DFT results

Within HSE, the (10-10) surface plane of Pb2CdSTe2 in P-3m1 (11.3 Å thick film) is found to have a calculated band gap of 0.8 eV.
The (001) surface of CrPd2Au6 in C2/m (12.1 Å film) was studied in HSE (remark: not the ground state), where its calculated band gap equals 0.0 eV.
Within r²SCAN, the (001) surface plane of TiPd8 in I4/mmm (3.9 Å thick film) is found to have a calculated band gap of 0.0 eV.
Within HSE12, the (110) surface plane of Ti3Ru2 in P4/mmm (8.6 Å thick film) is found to have a calculated band gap of 0.0 eV.
Within PBEsol+DMFT, the (100) surface plane of FeCoPtNi in I-4m2 (3.7 Å thick film) is found to have a calculated band gap of 0.0 eV.
Within N12, ordered ZnS0.75Te0.25 in Cm is found to have a calculated band gap of 0.5 eV.
Within HSEsol, the (110) surface plane of Fe5WSi4 in P4/mmm (7.7 Å thick film) is found to have a calculated band gap of 0.0 eV.
The (110) surface plane of Sc4ZrAg5 in P4/mmm (7.1 Å thick film) was studied in HSE, where its calculated band gap equals 0.0 eV.
Within HSE, LaPtBN in P4/nmm is found to have a calculated band gap of 0.0 eV. Experimentally, it has a band gap of 0 eV (a metal, no gap).
Within HSE, the (101) surface plane of Nb5WMn4 in P4/mmm (6.0 Å thick film) is found to have a calculated band gap of 0.0 eV.
The (10-10) surface plane of CoAuCu4Sn6 in P-3m1 (3.5 Å thick film) was studied in HSE, where its calculated band gap equals 0.0 eV.
Within r²SCAN+SOC, the (100) surface of VPt4 in I4/m (9.2 Å film) is found to have a calculated band gap of 0.0 eV.